DFT results

r2SCAN+rVV10 run on bare Cu(111), tetrakis(dimethylamido)hafnium adsorbed on a full inhibitor layer of butyl(dimethylamino)dimethylsilane (bound by SiMe2(nBu)(NMe2) → SiC8H20N* + ½ H2; 1.3 per nm²), 1.48 nm² cell finished: shortest H···H distance between the molecule and an inhibitor = 2.15 Å, z-position of the precursor Hf relative to the top heavy atom of the undisturbed layer = 1.7 Å, net QTAIM (Bader) charge of the adsorbed species = -0.01 e
r2SCAN+rVV10 run on bare Pt(111), tetrakis(dimethylamido)hafnium adsorbed on a full inhibitor layer of butanethiol (bound by BuSH → C4H9S* + ½ H2; 5.4 per nm²), less one molecule per cell,, 1.67 nm² cell finished: shortest H···H distance between the molecule and an inhibitor = 2.15 Å, z-position of the precursor Hf relative to the top heavy atom of the undisturbed layer = 1.1 Å, net QTAIM (Bader) charge of the adsorbed species = 0.03 e
r2SCAN+rVV10 run on amorphous SiO2 with 4.1 OH per nm², bis(ethylbenzene)molybdenum adsorbed on a full inhibitor layer of bis(dimethylamino)dimethylsilane (bound by SiMe2(NMe2)2 + H* → SiC4H12N* + C2H7N; 2.1 per nm²), 1.45 nm² cell (remark: one patch of a glass that a learned potential made; the slab has a lower form) finished: shortest H···H distance between the molecule and an inhibitor = 2.15 Å, z-position of the precursor Mo relative to the top heavy atom of the undisturbed layer = 1.6 Å, net QTAIM (Bader) charge of the adsorbed species = 0.01 e
r2SCAN+rVV10 run on clean (100)-oriented TiN surface, tricarbonyl(trimethylenemethane)ruthenium adsorbed on a full inhibitor layer of hexanethiol (bound by HexSH → C6H13S* + ½ H2; 5.6 per nm²), less one molecule per cell,, 1.78 nm² cell (remark: its electronic state is in doubt) finished: shortest H···H distance between the molecule and an inhibitor = 2.18 Å, z-position of the precursor Ru relative to the top heavy atom of the undisturbed layer = 2.0 Å, net QTAIM (Bader) charge of the adsorbed species = -0.02 e
r2SCAN+rVV10 run on clean ruthenium (0001) surface, bis(diethylamino)silane adsorbed on a full inhibitor layer of (dimethylamino)trimethylsilane (bound by SiMe3(NMe2) → SiC5H14N* + ½ H2; 1.9 per nm²), 1.57 nm² cell (remark: it binds more strongly between the inhibitors) finished: shortest H···H distance between the molecule and an inhibitor = 2.13 Å, z-position of the precursor Si relative to the top heavy atom of the undisturbed layer = 1.8 Å, net QTAIM (Bader) charge of the adsorbed species = -0.01 e
r2SCAN+rVV10 run on clean tungsten (110) surface, tetrakis(dimethylamido)hafnium adsorbed on a full inhibitor layer of hexanethiol (bound by HexSH → C6H13S* + ½ H2; 6.1 per nm²), less one molecule per cell,, 1.48 nm² cell (remark: the reference layer relaxed to a lower form) finished: shortest H···H distance between the molecule and an inhibitor = 2.07 Å, z-position of the precursor Hf relative to the top heavy atom of the undisturbed layer = 2.6 Å, net QTAIM (Bader) charge of the adsorbed species = 0.02 e
r2SCAN+rVV10 run on amorphous Al2O3 with 7.2 OH per 100 Å² of surface, bis(cyclopentadienyl)dihydridomolybdenum adsorbed on a full inhibitor layer of bis(dimethylamino)dimethylsilane (bound by SiMe2(NMe2)2 + H* → SiC4H12N* + C2H7N; 1.8 per nm²), 1.11 nm² cell (remark: one patch of a glass that a learned potential made; the slab has a lower form) finished: shortest H···H distance between the molecule and an inhibitor = 2.22 Å, z-position of the precursor Mo relative to the top heavy atom of the undisturbed layer = 2.2 Å, net QTAIM (Bader) charge of the adsorbed species = 0.00 e
r2SCAN+rVV10 run on bare Co(0001), tetrakis(dimethylamido)hafnium adsorbed on a full inhibitor layer of (dimethylamino)trimethylsilane (bound by SiMe3(NMe2) → SiC5H14N* + ½ H2; 2.0 per nm²), 1.47 nm² cell finished: shortest H···H distance between the molecule and an inhibitor = 2.07 Å, z-position of the precursor Hf relative to the top heavy atom of the undisturbed layer = 1.2 Å, net QTAIM (Bader) charge of the adsorbed species = -0.01 e
r2SCAN+rVV10 run on bare Mo(110), bis(cyclopentadienyl)dihydridomolybdenum adsorbed on a full inhibitor layer of aniline (bound by aniline → C6H6N* + ½ H2; 2.6 per nm²), 1.54 nm² cell finished: shortest H···H distance between the molecule and an inhibitor = 2.02 Å, z-position of the precursor Mo relative to the top heavy atom of the undisturbed layer = 3.6 Å, net QTAIM (Bader) charge of the adsorbed species = 0.01 e
r2SCAN+rVV10 run on amorphous Si3N4 with 4.3 NH2 and 4.3 NH per nm², dimethylbis(methylcyclopentadienyl)hafnium adsorbed on a full inhibitor layer of acetylacetone (enol) (bound by Hacac + NH2* → C5H7O2* + NH3; 3.4 per nm²), 1.16 nm² cell (remark: one patch of a glass that a learned potential made; the slab has a lower form) finished: shortest H···H distance between the molecule and an inhibitor = 2.15 Å, z-position of the precursor Hf relative to the top heavy atom of the undisturbed layer = 2.9 Å, net QTAIM (Bader) charge of the adsorbed species = 0.00 e
r2SCAN+rVV10 run on H-terminated Si(100)-(2×1), one H per surface dimer atom, bis(ethylcyclopentadienyl)ruthenium adsorbed on a full inhibitor layer of butylphosphonic acid (bound by BuPO3H2 + H* → PC4H10O3* + H2; 5.1 per nm²), less one molecule per cell,, 1.18 nm² cell finished: shortest H···H distance between the molecule and an inhibitor = 2.15 Å, z-position of the precursor Ru relative to the top heavy atom of the undisturbed layer = 1.3 Å
r2SCAN+rVV10 run on Cu native-oxide surrogate, Cu2O(100) with 5.6 bridging OH per square nanometer, bis(ethylcyclopentadienyl)ruthenium adsorbed on a full inhibitor layer of butylphosphonic acid (bound by BuPO3H2 + OH* → PC4H10O3* + H2O; 5.6 per nm²), less one molecule per cell,, 1.43 nm² cell (remark: the reference layer relaxed to a lower form) finished: shortest H···H distance between the molecule and an inhibitor = 2.09 Å, z-position of the precursor Ru relative to the top heavy atom of the undisturbed layer = 1.2 Å, net QTAIM (Bader) charge of the adsorbed species = 0.01 e
r2SCAN+rVV10 run on amorphous HfO2 with 6.7 OH per nm², tetrakis(dimethylamido)hafnium adsorbed on a full inhibitor layer of hexanethiol (bound by HexSH + OH* → C6H13S* + H2O; 4.2 per nm²), 1.19 nm² cell (remark: one patch of a glass that a learned potential made) finished: shortest H···H distance between the molecule and an inhibitor = 2.05 Å, z-position of the precursor Hf relative to the top heavy atom of the undisturbed layer = 1.2 Å, net QTAIM (Bader) charge of the adsorbed species = 0.01 e
r2SCAN+rVV10 run on amorphous TiO2 with 4.1 OH per nm², tetrakis(dimethylamido)hafnium adsorbed on a full inhibitor layer of butylphosphonic acid (bound by BuPO3H2 + OH* → PC4H10O3* + H2O; 3.4 per nm²), 1.46 nm² cell (remark: one patch of a glass that a learned potential made) finished: shortest H···H distance between the molecule and an inhibitor = 2.10 Å, z-position of the precursor Hf relative to the top heavy atom of the undisturbed layer = 0.3 Å, net QTAIM (Bader) charge of the adsorbed species = 0.03 e
r2SCAN+rVV10 run on amorphous WO3, OH coverage 4.1 nm⁻² (native WOx model), tricarbonyl(trimethylenemethane)ruthenium adsorbed on a full inhibitor layer of trimethoxy(propyl)silane (bound by Si(nPr)(OMe)3 + H* → SiC5H13O2* + CH4O; 2.0 per nm²), less one molecule per cell,, 1.46 nm² cell (remark: one patch of a glass that a learned potential made) finished: shortest H···H distance between the molecule and an inhibitor = 2.14 Å, z-position of the precursor Ru relative to the top heavy atom of the undisturbed layer = -0.4 Å, net QTAIM (Bader) charge of the adsorbed species = 0.01 e